First-principles data

Ca$_{3}$PtBi$_{2}$ in Pnma by DFT-r2SCAN → net spin moment 0.00 Bohr magnetons per atom
Sc2Zn3Ga3 in Pmmm by DFT-r2SCAN → net spin moment 0.00 Bohr magnetons per atom
RbIr$_{2}$Sb$_{2}$ in I4/mmm by r2SCAN+rVV10 → net spin moment 0.00 Bohr magnetons per atom
Rb$_{3}$PbNb$_{4}$(PO$_{4}$)$_{8}$ in Cm by DFT-HSE06 (remark: the magnetic order is undecided) → net spin moment 0.02 Bohr magnetons per atom
MnCo5Ga2 in R-3m by DFT-r2SCAN → net spin moment 1.27 Bohr magnetons per atom
GaSBr$_{7}$ in Pc by DFT-r2SCAN → net spin moment 0.00 Bohr magnetons per atom
BiSc$_{12}$Al$_{11}$N$_{24}$ in Pm by DFT-HSE06 → net spin moment 0.00 Bohr magnetons per atom
La$_{2}$Ni$_{4}$ZnSi$_{3}$ in P4mm by DFT-r2SCAN (remark: the magnetic order is undecided) → net spin moment 0.08 Bohr magnetons per atom
Al$_{2}$VO$_{5}$ in Cmcm by DFT-r2SCAN (remark: the magnetic order is undecided) → net spin moment 0.12 Bohr magnetons per atom
Li2BaSnTe4 in I-42m by DFT-r2SCAN → net spin moment 0.00 Bohr magnetons per atom
aluminum selenide (Al$_{2}$Se$_{3}$) in Cc by DFT-HSE06 → net spin moment 0.00 Bohr magnetons per atom
rubidium hexaboride (RbB$_{6}$) in Pm$\bar{3}$m by DFT-r2SCAN → net spin moment 0.00 Bohr magnetons per atom
Co$_{3}$O$_{2}$F$_{4}$ in P2$_{1}$/c by r2SCAN+rVV10 → net spin moment 0.00 Bohr magnetons per atom
PbPd8O2(Se2O5)7(SeO3) in P1 by HSE06+D3 → net spin moment 0.03 Bohr magnetons per atom
Nb$_{2}$FeCo$_{3}$ in P6$_{3}$/mmc by DFT-r2SCAN → net spin moment 0.00 Bohr magnetons per atom
ThRu$_{2}$B$_{2}$ in Fddd by DFT-r2SCAN → net spin moment 0.00 Bohr magnetons per atom
Ba$_{3}$Ca$_{4}$Sn$_{4}$ in Immm by r2SCAN+rVV10 → net spin moment 0.00 Bohr magnetons per atom
Sc$_{7}$Ir$_{2}$S$_{2}$ in Imm2 by DFT-r2SCAN → net spin moment 0.00 Bohr magnetons per atom
magnesium metagermanate ilmenite by r2SCAN+rVV10 → net spin moment 0.00 Bohr magnetons per atom
AgSbBr4 in P2/c by r2SCAN+rVV10 → net spin moment 0.00 Bohr magnetons per atom
TlNd$_{5}$Se$_{4}$ in I4/m by r2SCAN+rVV10 (remark: 4f moments left out) → net spin moment 0.00 Bohr magnetons per atom
La8Ag7CuO16 in P-1 by r2SCANh → net spin moment 0.00 Bohr magnetons per atom
η-Ti$_{3}$Cu$_{3}$O by DFT-r2SCAN → net spin moment 0.20 Bohr magnetons per atom
InAsTe$_{3}$ in P2$_{1}$/c by r2SCAN+rVV10 → net spin moment 0.00 Bohr magnetons per atom